Compound & Space group & Method & Remark & Result & observed \\
\hline
PdNi3GeSi3 & Pm & PET-OMat-S (machine-learned potential) & - & shear modulus (Hill average) 55.22 GPa; Young's modulus (Hill average) 147.4 GPa; Poisson's ratio (Hill average) 0.335; longitudinal speed of sound in a polycrystal 5.679 km/s; transverse speed of sound in a polycrystal 2.832 km/s; elastic Debye temperature 399.8 K & - \\
CoMn$_2$NiSb$_2$ & #160 & MACE-MPA-0 (machine-learned potential) & - & shear modulus (Hill average) 61.74 GPa; Young's modulus (Hill average) 155.8 GPa; elastic constant C11 194.8 GPa; elastic constant C12 69.24 GPa; elastic constant C13 64.22 GPa; elastic constant C33 197.1 GPa & - \\
hexagonal close-packed palladium & - & SevenNet-l3i5 (machine-learned potential) & - & shear modulus (Hill average) 49.11 GPa; Young's modulus (Hill average) 133.9 GPa; elastic constant C11 242.9 GPa; elastic constant C12 145.6 GPa; elastic constant C13 110.0 GPa; elastic constant C33 256.6 GPa & Pd (Fm-3m): shear modulus 43 GPa (polycrystal, coarse-grained, fully dense), Young's modulus 112 GPa \\
Bi$_5$Sb$_3$Se$_{12}$ & #6 & MACE-MPA-0+D3(BJ) (machine-learned potential) & - & shear modulus (Hill average) 13.75 GPa; Young's modulus (Hill average) 36.37 GPa; Poisson's ratio (Hill average) 0.323; longitudinal speed of sound in a polycrystal 2.728 km/s; transverse speed of sound in a polycrystal 1.395 km/s; elastic Debye temperature 153.7 K & - \\
CPb$_4$Si$_3$ & #156 & SevenNet-l3i5 (machine-learned potential) & - & shear modulus (Hill average) 11.84 GPa; Young's modulus (Hill average) 32.77 GPa; elastic constant C11 70.83 GPa; elastic constant C12 39.90 GPa; elastic constant C13 33.97 GPa; elastic constant C33 65.21 GPa & - \\
ordered In$_{0.5}$Sc$_{0.5}$N & #123 & DFT (PBEsol) & - & shear modulus (Hill average) 120.8 GPa; Young's modulus (Hill average) 300.1 GPa; elastic constant C11 381.5 GPa; elastic constant C12 83.46 GPa; elastic constant C13 127.1 GPa & - \\
AgCuIn & #107 & MACE-MPA-0 (machine-learned potential) & - & shear modulus (Hill average) 15.87 GPa; Young's modulus (Hill average) 44.67 GPa; elastic constant C11 82.91 GPa; elastic constant C12 77.67 GPa; elastic constant C13 77.27 GPa; elastic constant C33 102.5 GPa & - \\
inverse spinel magnesium gallium oxide & #74 & MACE-MPA-0 (machine-learned potential) & - & shear modulus (Hill average) 84.83 GPa; Young's modulus (Hill average) 217.7 GPa; Poisson's ratio (Hill average) 0.283; longitudinal speed of sound in a polycrystal 7.384 km/s; transverse speed of sound in a polycrystal 4.061 km/s; elastic Debye temperature 615.4 K & - \\
Al$_3$As$_5$Ga$_3$Sb & #156 & SevenNet-l3i5 (machine-learned potential) & - & shear modulus (Hill average) 27.83 GPa; Young's modulus (Hill average) 72.11 GPa; elastic constant C11 98.64 GPa; elastic constant C12 38.53 GPa; elastic constant C13 36.98 GPa; elastic constant C33 106.8 GPa & - \\
Ge$_2$N$_4$Sn & #74 & PET-MAD-S 1.6 (machine-learned potential) & - & shear modulus (Hill average) 143.4 GPa; Young's modulus (Hill average) 351.1 GPa & - \\
ordered W$_{0.5}$Mo$_{0.5}$N & #194 & PET-MAD-S 1.6 (machine-learned potential) & - & shear modulus (Hill average) 162.7 GPa; Young's modulus (Hill average) 414.5 GPa; elastic constant C11 495.5 GPa; elastic constant C12 200.7 GPa; elastic constant C13 188.0 GPa; elastic constant C33 618.7 GPa & - \\
Mg3CdZn4O8 & Pm & SevenNet-0 (machine-learned potential) & - & shear modulus (Hill average) 39.07 GPa; Young's modulus (Hill average) 105.7 GPa; Poisson's ratio (Hill average) 0.353; longitudinal speed of sound in a polycrystal 6.087 km/s; transverse speed of sound in a polycrystal 2.902 km/s; elastic Debye temperature 414.8 K & - \\
Fe3PtNi8 & Pmmm & EAM (force field) & - & shear modulus (Hill average) 65.45 GPa; Young's modulus (Hill average) 173.9 GPa; Poisson's ratio (Hill average) 0.329; longitudinal speed of sound in a polycrystal 5.001 km/s; transverse speed of sound in a polycrystal 2.527 km/s; elastic Debye temperature 376.6 K & - \\
ordered InP$_{0.5}$As$_{0.5}$ & #115 & r2SCAN meta-GGA & - & shear modulus (Hill average) 32.12 GPa; Young's modulus (Hill average) 82.46 GPa; elastic constant C11 113.8 GPa; elastic constant C12 27.17 GPa; elastic constant C13 49.46 GPa & - \\
Bi$_2$GaTl & #123 & PET-MAD-S 1.6 (machine-learned potential) & doubtful: it relaxed to a cell whose proportions differ from the given one's by over 8% & shear modulus (Hill average) 5.95 GPa; Young's modulus (Hill average) 16.98 GPa; elastic constant C11 60.80 GPa; elastic constant C12 24.28 GPa; elastic constant C13 36.90 GPa; elastic constant C33 40.61 GPa & - \\
MnRuPd2 & Pmmm & PET-OMat-S (machine-learned potential) & not the ground state & shear modulus (Hill average) 66.01 GPa; Young's modulus (Hill average) 175.4 GPa; Poisson's ratio (Hill average) 0.328; longitudinal speed of sound in a polycrystal 4.971 km/s; transverse speed of sound in a polycrystal 2.513 km/s; elastic Debye temperature 342.8 K & - \\